First-principles data

PBE+D3(BJ) run on K2O4PbSi (space group Pmmm, no. 47) finished: calculated energy band gap = 0.00 eV
DFT (PBE) run on ordered Mg0.2Zn0.8Se (space group R3m, no. 160) finished: directionally averaged hole effective mass (harmonic mean) = 0.281 m0